Crystal & Symmetry & Case & Method & Remark & Result & measured \\
\hline
Ti3MoAl2 & P-3m1 & (11-20) surface, 8.9 Å film & DFT-r2SCAN & - & mean distance to the nearest neighbour 2.674 Å; distance between the film's outermost nuclei 7.026 Å; shortest distance between two atoms 2.592 Å & - \\
InAl$_2$N$_2$As & Cm & carbon replacing nitrogen (site 1 of 4), 1 of 12 replaced & DFT-HSE06 & - & density of states within about 0.4 eV of the Fermi level 0.045 states/eV per atom & - \\
CrRu2 & C2/m & - & PET-OMat-S (machine-learned potential) & - & volume 13.1 Å³/atom & - \\
TaTe$_2$H & R3m & - & DD-RSH-CAM & - & theoretical widest gap near the Fermi level 1.866 eV; theoretical gap between filled and empty levels 1.866 eV & - \\
TiMo2 & I4/mmm & (110) surface, 4.4 Å film & DFT-r2SCAN & - & mean distance to the nearest neighbour 2.519 Å; distance between the film's outermost nuclei 2.025 Å; shortest distance between two atoms 2.475 Å & - \\
HfZrCSb & P6$_3$mc & neutral antimony self-interstitial, 32-atom supercell, referenced to the pure elements & DFT-r2SCAN & doubtful: two programs disagree under PBEsol & defect formation energy 6.97 eV & - \\
Cu$_3$InTiSe$_4$ & P$\bar{4}$3m & - & DFT-r2SCAN & - & energy of formation -0.52 eV/atom & - \\
Mg3HfNi4 & P4/mmm & (110) surface, 6.5 Å film & DFT-r2SCAN & doubtful & density of states within about 0.2 eV of the Fermi level 0.477 states/eV per atom & - \\
BiSbTe3 & R3m & - & r²SCAN+D3(BJ) & - & energy of formation -0.20 eV/atom & - \\
EuIrAl4Si2 & P4/mmm & Rh substituting for Ir, 1 in 4 & DFT-r2SCAN & - & substitution energy 0.24 eV & - \\
Sc4Pd2AgIn & R-3m & - & SevenNet-l3i5 (machine-learned potential) & without LO-TO splitting & top optical phonon 216 cm-1 & - \\
LaYNi$_2$Ge$_4$ & C2 & antimony replacing germanium (site 1 of 4), 1 of 16 replaced & DFT-r2SCAN & - & density of states within about 0.4 eV of the Fermi level 0.398 states/eV per atom & - \\
Ca$_2$VN$_3$ & Cmc2$_1$ & molybdenum replacing vanadium, 1 of 6 replaced & DFT-HSE06 & - & theoretical widest gap near the Fermi level 1.766 eV; theoretical gap between filled and empty levels 1.277 eV; net spin moment of the cell 1 μB; largest spin moment on one atom 0.410 μB & - \\
Hf3AuGa3 & C2/m & - & PET-OMat-S (machine-learned potential) & without LO-TO splitting & top optical phonon 246 cm-1 & - \\
Zn2SeTe & I-42d & - & DFT-HSE06 & - & theoretical widest gap near the Fermi level 2.133 eV; theoretical gap between filled and empty levels 2.133 eV & ZnSe0.5Te0.5 (alloy, F-43m): band gap 2.12 eV \\
W$_3$P$_2$N & P$\bar{6}$2c & - & DFT-r2SCAN & - & volume 13.2 Å³/atom & - \\
RuSn$_2$ & I4/mcm & osmium replacing ruthenium, Os doping level: 25% & HISS & - & density of states within about 0.4 eV of the Fermi level 0.405 states/eV per atom & - \\
Zr$_2$PdH$_2$ & I4/mmm & - & DFT-HSE06 & - & density of states within about 0.2 eV of the Fermi level 0.548 states/eV per atom & - \\
H$_8$CdCuO$_4$Cl$_4$ & P$\bar{1}$ & neutral cadmium self-interstitial, supercell size: 36 atoms & SOGGA11 & - & net spin moment of the cell 0.000 μB; largest spin moment on one atom 0.000 μB & - \\
Sr$_4$In$_2$N & I4$_1$/amd & hafnium replacing strontium (13-fold site), 1 of 16 replaced & r²SCAN+SOC & - & density of states within about 0.4 eV of the Fermi level 0.323 states/eV per atom & - \\
sodium hexachloromolybdate(III) (Na$_3$MoCl$_6$) & P$\bar{3}$1c & chromium replacing molybdenum, 1 of 4 replaced & MACE-MPA-0 (machine-learned potential) & - & substitution energy -0.98 eV & - \\
zirconium disulfide (ZrS$_2$) & R$\bar{3}$m & 2D sheet, 2L & vdW-DF3-opt1 & - & mean electron mass 0.45 m_e & - \\
(010)-oriented IrPTe surface & Pmn2$_1$ & thickness t = 9.8 Å & WC & - & work function 4.66 eV & - \\
NbW3Se6Te2 & Pm & Mo substituting for W (site 1 of 3), 1 in 6 & DFT-HSE06 & - & density of states within about 0.4 eV of the Fermi level 0.196 states/eV per atom & - \\